{"formula": "Ti2NbGa2", "sg": "P4/mbm", "xc": "PET-OMat-S (machine-learned potential)", "C44 [GPa]": 84.71, "Poisson's ratio ν_H in the Hill approximation": 0.290, "longitudinal sound speed in the polycrystalline material [km s⁻¹]": 5.725, "transverse wave speed c_T in a polycrystalline solid [km s⁻¹]": 3.113, "Θ_D (elastic) [K]": 404.9}
{"formula": "Mn3Ge", "sg": "P63/mmc", "case": "pressure: 4 GPa", "xc": "DFT (r2SCAN)", "remark": "doubtful: the run may have ended in a false, metastable or unconverged electronic or spin state", "volume per atom [Å^3/atom]": 11.9}
{"formula": "Sn2Zr2S7Se", "sg": "P3m1", "xc": "r²SCAN+rVV10", "calculated lowest direct bandgap [eV]": 1.372}
{"formula": "LuRhH6", "sg": "R-3m", "xc": "DFT (r2SCAN)", "bulk modulus [GPa]": 86}
{"formula": "In3P2Sb", "sg": "I4/mmm", "xc": "DFT (r2SCAN)", "E_form [eV per atom]": -0.01}
{"formula": "CuCo2Ni", "sg": "I-4m2", "xc": "PET-OMat-S (machine-learned potential)", "remark": "without LO-TO splitting", "highest phonon wavenumber at q = 0 (without LO–TO splitting) [cm^-1]": 272}
{"formula": "FeO2Br", "sg": "C2/m", "xc": "DFT (r2SCAN)", "volume per atom [Å^3/atom]": 13.1}
{"formula": "andalusite (Al2SiO5)", "case": "+3.6% shear, axes [100] and [001]", "xc": "DFT (PBEsol)", "remark": "doubtful: the differences between the cells may be largely numerical noise or rounding", "electron band mass [m0]": 0.44}
{"formula": "Y2TiIrSi2", "sg": "P-4m2", "xc": "DFT (LDA)", "magnetic moment [μB/atom]": 0.00}
{"formula": "AlGa4NP4", "sg": "P1", "case": "biaxially strained by -0.8% in the (001) plane", "xc": "AK13", "orientationally averaged effective hole mass (harmonic average) [m0]": 0.444}
{"formula": "YIn5AlN7", "sg": "R3m", "case": "+2% (0001) biaxial strain, out-of-plane dimension fixed", "xc": "DFT (r2SCAN)", "average nearest-neighbor distance [Å]": 2.327, "min. N–1NN distance [Å]": 2.216, "longest N bond length in the first coordination shell [Å]": 2.383}
{"formula": "Ti3MoGe2", "sg": "P-3m1", "xc": "PET-OMat-S (machine-learned potential)", "volume per atom [Å^3/atom]": 15.5}
{"formula": "WNb2Mo4", "sg": "R3m", "xc": "DFT (r2SCAN)", "theoretical density [g/cm³]": 10.66, "average nearest-neighbor distance [Å]": 2.696, "cell length a [Å]": 3.046, "cell length c [Å]": 43.81, "mean W-site bond distance (CN = 12) [Å]": 2.891}
{"formula": "Pd2BiTe", "sg": "P-6m2", "case": "-2.4% uniaxial strain along [1-100]", "xc": "DFT (PBEsol)", "volume per atom [Å^3/atom]": 21.5}
{"formula": "KMg4As3", "sg": "R-3m", "xc": "DFT (PBEsol)", "electron band mass [m0]": 0.12}
{"formula": "KRb3Li4Te4", "sg": "I4mm", "xc": "DFT (LDA)", "remark": "doubtful", "orientationally averaged effective hole mass (harmonic average) [m0]": 0.698}